## CaNiAsN (P4/nmm), (100) surface, 3.7 Å film
LDA results
remark: doubtful: it includes the strain energy of another functional's geometry
surface energy: 1.28 J/m^2

## Co₂AlSi₂ (P3̄m1), (101̄0) facet, film thickness 13.5 Å
PBEsol results
near-Fermi-level density of states (DOS, window half-width ≈ 0.2 eV): 0.407 states/eV per atom

## K₃PtH₅ (P4/mbm), Li_Pt, substituted fraction x = 1/4
HSE06 results
calculated maximum gap around the Fermi energy: 2.328 eV
calculated HOMO-LUMO energy gap ΔEHL: 1.417 eV
M_tot per cell: 1 μB
largest single-site spin moment (m_max): 0.108 μB

## ordered Hf₀.₅Zr₀.₅N (P6₃/mmc), (112̄0) facet, film thickness 7.9 Å
PBEsol results
calculated Eg: 0.00 eV

## ordered Ga₀.₅Al₀.₂₅In₀.₂₅P₀.₇₅As₀.₂₅ (Cm)
HSE06 results
average bond length from Al to its 4 closest atoms: 2.401 Å
average bond length from In to its 4 closest atoms: 2.532 Å

## Ti₂Rh₈Zn₃InGa₂ (I4/mmm)
r²SCAN results
average volume per atom: 14.0 Å^3/atom

## Nb₂VC₂ (C2/m), (001) facet, film thickness 11.0 Å
HSE06 results
remark: doubtful: it includes the strain energy of another functional's geometry
surface energy: 2.80 J/m^2

## CoGa4Al (I4/mcm), Zn substituting for Al, 1 in 4
LDA results
near-Fermi-level density of states (DOS, window half-width ≈ 0.4 eV): 0.432 states/eV per atom